formula & symmetry & method & a-axis lattice constant [angstrom] & length of lattice vector c [angstrom] \\
\hline
tetragonal AgBr$_{4}$Cs$_{5}$ & No. 139 & HSE06 & 5.250 & 37.18 \\